Calculated properties

When La4MgIn3 in R-3m is calculated with vdW-DF-C09, the mean density of states in a window of roughly ±0.4 eV centred on EF is 0.867 states/eV per atom.
When a neutral native Br interstitial (Br_i) in Fr4ClBr3 in No. 221 (supercell size: 32 atoms, reference: pure elements) is calculated with r2SCAN+D3(BJ)-ATM (remark: doubtful: it includes the strain energy of another functional's geometry), the ΔEf is 1.01 eV.